First-principles data

We ran r2SCAN on HSE06 geometries on the Ca<sub>Hf</sub>-Nb<sub>Hf</sub> complex in monoclinic hafnium oxide (charge 0, spin 1/2, about C1 symmetry, nucleus: Ca with 7 O at 2.21 to 2.40 Å, part of the defect, 2.27 Å from the atom with the most spin) (remark: this charge is never the stable one) and found that its calcium-43 NQCC is -1.70 MHz and its net spin within the atom's Voronoi cell is -0.001 electrons.

We ran PBEsol on HSE06 geometries on N on O's site next to Zn on Sn's site in rutile SnO2 [P42/mnm] (charge +2, spin 1/2, about C1 symmetry) and found that its N↑ − N↓ summed over all N atoms is 0.54 electrons, its N↑ − N↓ summed over all O atoms is 0.38 electrons, its N↑ − N↓ summed over all Sn atoms is 0.04 electrons and its N↑ − N↓ summed over all Zn atoms is 0.04 electrons.

We ran LAK on r2SCAN geometries on an O atom (neighbours Ga at 1.93 Å (which has 4 O), Zn at 2.01 Å (4 O), Zn at 2.08 Å (4 O), In at 2.18 Å (5 O); 2.56 Å from the defect) at an O vacancy holding two H (charge 0; as two H on metals; the missing O was bonded to 3 In and 1 Ga; nearest metals Ga at 1.9 Å, In at 2.3 Å, In at 2.4 Å, In at 2.8 Å and Zn at 3.3 Å) in amorphous InGaZnO4 of low density (5.53 g/cm³) (remark: such values missed their lab check; a learned potential made the glass; includes a lasting rearrangement of the glass; the sign means little, as η is near 1) and found that its nuclear quadrupole coupling constant C_Q of ¹⁷O is -2.30 MHz and its asymmetry parameter η of the electric field gradient tensor is 0.91.

When a shorted capacitor of polar (Pca21) ZrO2 (001) between Ti-ended TiN(111) electrodes (8 cation planes thick, rock-salt TiN strained to fit the film, abrupt single-domain model, polarization counted from cubic fluorite, with 1/2 O removed and 1/2 F added for each outermost cation at its top interface, polarized toward the top interface) is calculated with TASK on r2SCAN+rVV10 geometries (remark: not checked against measurements), the electric field in the film perpendicular to the interfaces (positive in the polarisation direction) is -1.3 MV/cm.

When an Au<sub>Si</sub> center in zinc-blende Si<sub>0.5</sub>Ge<sub>0.5</sub> (an ordered alloy, charge 0, spin 1/2, about Cs symmetry, nucleus: Ge with 3 Si at 2.35 to 2.39 Å and 1 Au at 2.43 Å, 4.06 Å from the atom with the most spin) is calculated with PBEsol on HSE06 geometries (remark: not the lowest state that a search found; the ground state is unsure; sensitive to the k-mesh; rough, as it's sensitive to the k-mesh; the isotropic part lacks core polarization), the ⁷³Ge Fermi contact hyperfine interaction is 1.11 MHz and the ⁷³Ge axial hyperfine parameter b (defined by A∥ = a + 2b) is -0.36 MHz.

We ran r2SCAN+rVV10//rev-vdW-DF2 on the elementary step IrH(CO)<sub>4</sub>* → IrH(CO)<sub>3</sub>* + CO* over Ir(111) in the presence of 5.8 preadsorbed NH species per nm² (in-plane cell area 1.03 nm²) (remark: the same calculation in rev-vdW-DF2 missed its lab check on clean surfaces' barriers; the layer rearranges into a higher form than its reference, and a lower one may exist; an earlier saddle may be higher) and found that its transition-state energy referenced to the vapour-phase reactant is -3.17 eV.

We ran PBEsol on HSE06 geometries on the Cd<sub>Ga</sub>-F<sub>N</sub> complex in wurtzite gallium nitride [P6<sub>3</sub>mc, #186] (charge 0, spin 1/2, about C1 symmetry, nucleus: Ga with 3 N at 1.94 to 1.96 Å, with the most spin) (remark: this charge is never the stable one; the isotropic part lacks core polarization) and found that its A<sub>iso</sub>(⁶⁹Ga) is 1353 MHz and its dipolar hyperfine coupling T(⁶⁹Ga) (A∥ = A<sub>iso</sub> + 2T) is 61.7 MHz.

We ran r2SCAN molecular dynamics on the recoil ejection of Mo from the surface of pristine Mo(110) after an uptake of 21.5 H atoms nm⁻² (outward kick perpendicular to the surface on the Mo atom (10 Mo-Mo plus 4 Mo-H surface bonds, 1.17 Å below the top atom), 0.84 nm² supercell at 0 K) (remark: this method missed its lab check on differences between elements' cohesive energies; it probably has to squeeze past another atom; from the kinematics of one elastic head-on hit from behind, so not a sputtering threshold) and found that its minimum He ion energy needed to transfer the threshold recoil energy is 64.2 eV, its minimum Ne ion energy needed to transfer the threshold recoil energy is 17.2 eV, its minimum Ar ion energy needed to transfer the threshold recoil energy is 11.9 eV, its minimum Kr ion energy needed to transfer the threshold recoil energy is 9.91 eV, its minimum Xe ion energy needed to transfer the threshold recoil energy is 10.1 eV and its electron beam energy at the knock-on threshold is 327 keV.

When t-ZrO<sub>2</sub>:Ga (P42/nmc) with 12.5% Ga on the cation sublattice and 3.12% charge-compensating V_O on the O sublattice (lattice-matched to the polar phase's (111) plane under 0% biaxial strain, own minimum-energy orientation, cation disorder from a single Zr<sub>28</sub>Ga<sub>4</sub>O<sub>62</sub> SQS) is calculated with r2SCAN+rVV10 (remark: the tetragonal cell is distorted, and is tetragonal only on average), the volumetric mass density is 5.922 g cm⁻³ and the effective phonon frequency of the polar modes is 265 cm-1.

When the reaction Ti(CH3CH(CH3)O)4(g) + 2 SiHCl3(g) → TiSi2(s) + 4 CH3C(CH3)O(g) + 6 HCl(g) is calculated with RPBE//rev-vdW-DF2 (remark: this method missed its lab check, putting depositions too far uphill), the ΔE<sub>el</sub> for the reaction is 8.67 eV, the free energy of reaction, ΔG<sub>r</sub>, at 200 °C and a partial pressure of 1 bar for each gas is 2.89 eV, the free energy of reaction, ΔG<sub>r</sub>, at 300 °C and a partial pressure of 1 bar for each gas is 1.84 eV and the free energy of reaction, ΔG<sub>r</sub>, at 400 °C and a partial pressure of 1 bar for each gas is 0.79 eV.

We ran G0W0@ωB97X-D3(BJ)//ωB97X-D3(BJ) on gaseous IrCp(C2H4)2 (name: (cyclopentadienyl)bis(ethylene)iridium) (remark: not checked against measurements) and found that its electron binding energy of occupied level 1, numbered downward from the highest with degenerate levels taken together is 7.6 eV, its electron binding energy of occupied level 2, numbered downward from the highest with degenerate levels taken together is 7.8 eV, its electron binding energy of occupied level 3, numbered downward from the highest with degenerate levels taken together is 8.1 eV, its electron binding energy of occupied level 4, numbered downward from the highest with degenerate levels taken together is 9.1 eV, its electron binding energy of occupied level 5, numbered downward from the highest with degenerate levels taken together is 9.1 eV and its electron binding energy of occupied level 6, numbered downward from the highest with degenerate levels taken together is 10.5 eV.

When an O atom (neighbours Ga at 1.84 Å (which has 4 O), Ga at 1.86 Å (4 O), Ga at 2.00 Å (5 O)) in amorphous In-Ga mixed oxide with a molar In-to-Ga ratio of 1:2 (defect-free, melt-quenched sample 5, broadened by 1 eV, energy scale aligned to the experimental peak of ZnO) is calculated with r2SCAN with a full core hole (remark: such values missed their lab check; a learned potential made the glass), the O K-edge absorption onset at a cross section of 0.25 Mb is 532.23 eV, the spectral centroid E<sub>c</sub> of the oxygen K-edge absorption in the range 528 to 548 eV is 539.23 eV, the energy position of peak 1 of 4 in the O K-edge X-ray absorption near-edge structure is 533.9 eV, the photon energy of O K-edge absorption peak 2 of 4 is 535.6 eV, the hν at O K-edge XAS peak 3 of 4 is 540.5 eV and the energy position of peak 4 of 4 in the O K-edge X-ray absorption near-edge structure is 546.8 eV.

When the reaction Al(CH3)2Cl* → Al(CH3)2* + Cl* on Al/Ir-terminated IrAl(110) precovered with 7.8 CH3 per nm² (1.02 nm² cell) is calculated with RPBE//rev-vdW-DF2 (remark: the surface itself rearranges; the layer rearranges into a higher form than its reference, and a lower one may exist), the transition-state energy referenced to the vapour-phase reactant is 3.73 eV.

We ran r2SCAN+rVV10 on the band of the symmetric C-H stretch of CH3 bonded to Si (3 modes per cell) at the reacting site after the step O-H* + SiMe3(NMe2) → O-SiMe3* + HNMe2 on hydroxylated α-Al2O3(1-102), with 4.1 terminal OH and 4.1 bridging OH per nm² (1.2 nm² cell) (remark: such values missed their lab check in r2SCAN+rVV10; the product may have lower forms) and found that its harmonic freq. (intensity-weighted avg.) is 2975 cm-1, its Morse-corrected vibrational frequency is 2843 cm-1 and its harmonic frequency of the deuterated isotopologue (D replacing H) is 2140 cm-1.

We ran DD-r2SCAN on the Ga<sub>Zr</sub>-F<sub>i</sub> complex in monoclinic zirconia [P2<sub>1</sub>/c, #14] (global-minimum configuration found for each charge state) (remark: not checked against measurements) and found that its relaxation volume (charge state -2, electron reservoir at the VBM) is -2.0 Å³, its relaxation volume ΔV<sub>rel</sub> of the -2 charge state, Fermi energy at the conduction band edge is -2.6 Å³, its dΔE_f/dε for (001) in-plane biaxial strain (positive in tension), q = -2, ε<sub>F</sub> = 0 at the VBM is 105 meV/% and its dE_f/dε (uniaxial stress ∥ [100], tensile ε > 0, q = -2, E<sub>F</sub> = E<sub>VBM</sub>) is 45 meV/%.

We ran r²SCAN on an O atom (bonded to 3 In and 1 Zn; 3.40 Å from the defect) at an O vacancy (charge +2; the missing O was bonded to 3 In; nearest metals In at 2.3 Å, In at 2.4 Å, In at 2.5 Å, Zn at 3.2 Å and In at 3.4 Å) in amorphous InGaZnO_x (In/Ga/Zn molar ratio 2/1/2) (remark: not checked against measurements; a learned potential made the glass; includes a lasting rearrangement of the glass; without the cell's charged background, about 0.2 eV higher per unit of positive charge; with the core hole its sign may differ) and found that its O 1s XPS binding energy shift (initial-state approximation) referenced to the mean of all O sites in the defect-free film is 0.02 eV and its initial-state O 1s core-level shift (CLS) from the same atom's binding energy in the pristine structure is 0.36 eV.

We ran r2SCAN+rVV10 on rev-vdW-DF2 geometries on an ordered monolayer of the phosphonic acid C11H25O4P (R-PO(OH)2 → RPO3H* + ½ H2, R = 11-hydroxyundecyl) on bare Ni(111) (3.21 molecules per nm², 1 per cell) (remark: not checked against measurements; uncertain by about 0.2 μB) and found that its change in slab spin moment due to the molecular overlayer (ferromagnetic state) is 0.2 μB per molecule.

When an O atom (bonded to 1 In, 2 Ga and 1 Zn; to 1 In, 1 Ga and 1 Zn without the defect; 3.70 Å from the defect) at an O vacancy holding one H (charge -1; as H on metal; the missing O was bonded to 2 Ga and 2 Zn; nearest metals Ga at 1.8 Å, Zn at 2.2 Å, Ga at 2.4 Å, Zn at 3.3 Å and Ga at 3.6 Å) in amorphous In-Ga-Zn oxide (In:Ga:Zn = 1:3:2) is calculated with r²SCAN (remark: such values missed their lab check; a learned potential made the glass; metals trap two of the electrons, and in HSE06 such forms are almost never as stable as charge +1), the nuclear quadrupole coupling constant C_Q of ¹⁷O is 3.16 MHz and the asymmetry parameter η of the electric field gradient tensor is 0.76.

We ran ωB97M-V//ωB97X-D3(BJ) on the gas-phase ion-pair formation e⁻ + Nb(O)H(OiPr)2 → NbO(OiPr)2⁺ + H⁻ + e⁻ (remark: not checked against measurements) and found that its thermodynamic threshold energy at 0 K is 9.30 eV.

We ran HSE06 on r2SCAN geometries on cubic BN (F-43m) doped with Si on 6.25% of the B sites (5.3×10²¹ cm⁻³) (periodically repeated neutral dopants, lattice constants fixed at the undoped r2SCAN values, no SOC) (remark: not checked against measurements) and found that its height of the Fermi level above the conduction band bottom in the undoped crystal with the same free-electron density and a uniform neutralising background is 1.209 eV.

When an extra Sn atom in H-free amorphous silicon oxycarbide with 9% C (charge state +2, averaged over the lowest-energy site in each cell) is calculated with r²SCAN (remark: the glass is a bond-switching model), the Bader charge on the Sn atom is 1.47 e and the M<sub>tot</sub> is 0.0 μ_B.

When CoH(PF<sub>3</sub>)<sub>4</sub>(g) + 4/3 O<sub>3</sub>(g) -> Co(s) + 4 POF<sub>3</sub>(g) + 1/2 H<sub>2</sub>(g) is calculated with ωB97M(2) with measured sublimation enthalpies (remark: the same calculation in ωB97M-V missed its lab check), the enthalpy change of the reaction at 298 K is -10.23 eV.

We ran HSE06 on r2SCAN geometries on the silicon recoil atom in silica (SiO<sub>2</sub>) (α-quartz type, 4-fold O coordination, 180 atoms per supercell, 0 K, a single 35.7 eV knock-on event about 3° off [10-10], at 50° to the vector to a bonded atom, aimed 1.0 Å wide of the O atom 4.0 Å downrange) (remark: not checked against measurements) and found that its total formation energy of the relaxed residual defects is 6.75 eV.

We ran r²SCAN on S-substituted AlP (F-43m, P-site dopant fraction 6.25%, dopant concentration 1.5×10²¹ cm⁻³) (periodically repeated neutral dopants, lattice constants fixed at the undoped r2SCAN values, no SOC) (remark: the same calculation in HSE06 missed its lab check) and found that its theoretical energy gap change due to doping, between the band edges of host character is 0.047 eV.

When crystalline Si<sub>3</sub>Ge (P-4m2) with 7.5×10²⁰ cm⁻³ of S impurities at 2.08% Si-site occupancy (ordered (non-random) alloy, ordered array of neutral dopants, site adjacent to 2 Si and 2 Ge atoms, undoped-host r2SCAN cell, site point group C2v, SOC off) is calculated with TASK on r2SCAN geometries (remark: not checked against measurements; another form is close in energy, and other methods may prefer it; its carriers are neither clearly free nor bound), the conduction valley energy at k = 0.33·Z (from Γ) relative to the CBM in the undoped host is 0.254 eV.

When an ordered monolayer of the phosphonic acid C11H26NO3P (R-PO(OH)2 → RPO3H* + ½ H2, R = 11-aminoundecyl) on pristine (100) facet of Cu is calculated with r2SCAN+rVV10 on rev-vdW-DF2 geometries (remark: not checked against measurements; a small difference, which magnifies errors), the energy change per molecule added on taking the packing density from 3.94 to 4.51 per nm² (negative if energy is released) is -4.2 eV.

We ran LAK on r2SCAN geometries on an O atom (bonded to 2 In and 2 Ga; 3.27 Å from the defect) at an O vacancy holding one H (charge -1; as H on metal; the missing O was bonded to 3 Ga; nearest metals Ga at 1.7 Å, Ga at 1.8 Å, Ga at 2.2 Å, In at 3.2 Å and Ga at 3.4 Å) in amorphous In-Ga mixed oxide with a molar In-to-Ga ratio of 1:5 (remark: such values missed their lab check; a learned potential made the glass; metals trap two of the electrons, and in HSE06 such forms are almost never as stable as charge +1) and found that its nuclear quadrupole coupling constant C_Q of ¹⁷O is 1.00 MHz.

When randomly placed Al vacancies in Ni3Al [Pm-3m] (12.0 per 100 lattice sites, or 48% of the Al sites, begun with parallel moments, atoms at rest, averaged over directions) is calculated with LDA + Kubo-Greenwood on PBEsol geometries (remark: over 15% unsure, as the sampled cells differ; any ferromagnetism of this host is weak, and may not be real; the lattice partly rebuilt itself on relaxing; a cell changed shape, which a film might not allow), the residual electrical resistivity of the up-spin subband alone (initial moments taken as spin up) is 84 μΩ·cm and the ρ<sub>0</sub>↓ (↓ = spin antiparallel to the starting moments) is 120 μΩ·cm.

When a Pd<sub>Ti</sub> center in tetragonal strontium titanate [I4/mcm, #140] (charge -1, spin 1/2, about C1 symmetry, nucleus: Ti with 6 O at 1.80 to 2.06 Å, 3.91 Å from the atom with the most spin) is calculated with PBEsol on HSE06 geometries (remark: not checked against measurements; some of the distortion may be the host's own), the ⁴⁷Ti quadrupolar coupling constant is -25.0 MHz.

We ran rev-vdW-DF2 on r2SCAN+rVV10 geometries on a single H atom on suspended graphene containing a double vacancy (remark: r2SCAN+rVV10 missed the one such barrier measured; partly strain, at r2SCAN+rVV10's lattice constant) and found that its energy at the permeation saddle point (free-atom limit taken as zero) is -2.26 eV, its E<sub>TS</sub> for penetration relative to ½ H<sub>2</sub> is 0.16 eV and its saddle-point energy for passage through the sheet, relative to the pristine-sheet adatom is -1.32 eV.

We ran r2SCAN on r2SCAN+rVV10 geometries on reacted SiMe3Cl (split into C3H9Si (on Si) and Cl (on Si)) on adsorbate-free Si(111) (2×2) surface with adatoms and rest atoms (surface concentration Γ = 0.65 nm⁻²) (remark: the real surface's full reconstruction is left out; other products may be lower) and found that its adsorbate-induced vacuum level shift relative to the adsorbate-free surface is -0.13 eV.

When a ferroelectric Pca2_1 Hf<sub>0.5</sub>Zr<sub>0.5</sub>O<sub>2</sub>(001) film sandwiched between Mo(110) electrodes under short-circuit conditions (8 cation planes thick, ordered alloy, bcc Mo strained to fit the film, abrupt single-domain model, polarization counted from cubic fluorite, with W in place of the metal of the electrode's first plane at its top interface, at the bottom electrode) is calculated with TASK on r2SCAN+rVV10 geometries (remark: the same calculation in r2SCAN+rVV10 missed its lab check; includes any change in the interface's bonding), the n-type Schottky barrier for P away from the electrode relative to P toward it is -0.02 eV.